Computed values

## gas-phase reaction Ti(NMe2)3(dmp) → Ti(NMe2)3 + dmp, dmp: 3-dimethylaminopropyl
PBE0-D3(BJ) results
remark: not checked against measurements
ΔH_diss(298 K) of the bond: 261.6 kJ mol⁻¹
ΔS_rxn at 298 K and 1 bar: 241 J/(mol K)